First-principles data

- GaAl5P6 in P3m1, on the lattice of GaAl5As6: HSE06@PBE calculated smallest direct gap 2.214 eV
- Ba2ZrPbO6 in Fm-3m, +1.5% biaxial strain in the (111) plane: DFT (r2SCAN) mean electron mass 0.37 m_e
- PdNi in P-6m2: SCAN density of states within about 0.2 eV of the Fermi level 1.111 states/eV per atom, mean Fermi velocity 2.819 10⁵ m/s, spin polarisation near the Fermi level -76.25 %, largest spin moment on one atom 0.994 μB
- Ga3TeSe2 in Cm: MACE-MPA-0+D3(BJ) (machine-learned potential) bulk modulus 34 GPa
- YAu2Tl in Fm-3m, pressurized to 1 GPa: PET-OMat-S (machine-learned potential) lowest optical phonon at the zone centre (negative if imaginary) 59.75 cm⁻¹
- PdBr2 in C2/c, +3.6% shear strain between [001] and [010]: PBE+D3(BJ) lowest optical phonon at the zone centre (negative if imaginary) 30.19 cm⁻¹
- 1T-hafnium disulfide in P-3m1, (0001)-plane biaxial strain: -3%: DFT (PBE) hole mass (harmonic mean over directions) 0.325 m_e
- Cs4V2S5 in Cm, -2.4% biaxial strain parallel to (010), zero out-of-plane strain: DFT (PBEsol) mean distance to the nearest neighbour 2.609 Å, shortest distance from V to its first shell of neighbours 2.153 Å, longest distance from V to its first shell of neighbours 2.167 Å
- β-manganese monoboride: DFT (PBEsol) longest distance from B to its first shell of neighbours 1.798 Å
- MgGeO2 in P4mm, in the unit cell of MgSnO2: DFT (r2SCAN) calculated smallest direct gap 2.657 eV
- cubic lithium sulfide, (001)-plane biaxial strain: +2%: DFT (PBEsol) calculated band gap 3.1 eV
- Cd4HgTe5 in Cm: DFT (PBEsol) lattice constant a 15.24 Å, lattice constant b 4.600 Å, lattice constant c 11.25 Å, density 6.238 g/cm³, mean distance to the nearest neighbour 2.812 Å, β of the conventional cell 119.6 °
- WMoTe4 in P-6m2, +1.5% biaxial strain in the (0001) plane: optB88-vdW hole mass (harmonic mean over directions) 1.179 m_e, energy relative to the unstrained cell 5.415 meV/atom, mean in-plane stress, positive in tension 2.079 GPa
- Sc5InN6 in P2/m, +2.4% biaxial strain in the (001) plane: hybrid DFT (HSE06) calculated smallest direct gap 1.456 eV
- V2TaTiC4 in P2/c: DFT (r2SCAN) volume 10 Å³/atom
- Pt2Ru2GeSi3 in Pm: SevenNet-0 (machine-learned potential) volume 15 Å³/atom